Calculated properties

With AM05, we obtain for TaWSi2C4 [P3m1, #156] a formation energy per atom of 0.15 eV/atom.

Calculations on NiPtCu8 [P4/m, #83] with PET-OMat-S (machine-learned potential) yield a formation energy per atom of -0.04 eV/atom.

Calculations on ordered MgZr0.5Ti0.5N2 [P2/m, #10] with AM05 (remark: doubtful: it includes the strain energy of another functional's geometry) yield a formation energy per atom of -1.35 eV/atom.

With SevenNet-l3i5 (machine-learned potential), we obtain for Li2PtIn [F-43m, #216] a formation energy per atom of -0.59 eV/atom.

With r2SCAN-L, we obtain for TiW3N4 [P-6m2, #187] a formation energy per atom of -0.65 eV/atom.

Calculations on ordered In0.5Al0.5P0.5As0.5 [Pmm2, #25] with PET-OMAD-S (machine-learned potential) yield a formation energy per atom of -0.34 eV/atom.

With HSE06 hybrid DFT, we obtain for ordered SrAl3.5Ga0.5S7 [P1, #1] a formation energy per atom of -1.38 eV/atom.

With SCAN, we obtain for Ta2NbSb [P42/mmc, #131] (remark: doubtful: it includes the strain energy of another functional's geometry) a formation energy per atom of -0.25 eV/atom.

With r2SCAN meta-GGA, we obtain for ordered Zr2Sn0.75Ge0.25 [P422, #89] a formation energy per atom of -0.58 eV/atom.

With GGA-PBEsol, we obtain for YAuSi [P-62m, #189] a formation energy per atom of -0.88 eV/atom.

Calculations on In3BN4 [P-43m] with PET-OMat-S (machine-learned potential) yield a formation energy per atom of 0.01 eV/atom.

Calculations on AgZn2AlS4 [I-42m, #121] with TM (remark: doubtful: it includes the strain energy of another functional's geometry) yield a formation energy per atom of -0.74 eV/atom.

With HSE06 hybrid DFT, we obtain for AlVO4 [F-43m] a formation energy per atom of -2.78 eV/atom.

With PBEsol+D3(BJ), we obtain for CdZn2SeTe2 [Imm2, #44] (remark: doubtful: it includes the strain energy of another functional's geometry) a formation energy per atom of -0.37 eV/atom.

Calculations on Ba2CaBi2 [P-3m1] with PET-OMAD-S (machine-learned potential) yield a formation energy per atom of -0.87 eV/atom.

Calculations on MoAu6Zn [P4/mmm, #123] with HSE06 hybrid DFT yield a formation energy per atom of 0.12 eV/atom.